Calculated properties

MgTaRh2 [I4/mmm] was studied in r²SCAN, where its cell volume per atom equals 15 Å^3/atom.

K2AsS3 [C2/m] was studied in full matrix elements in PBEsol, on HSE06's bands, where its electron mobility μ_e (full matrix elements) equals 8 cm2/V·s.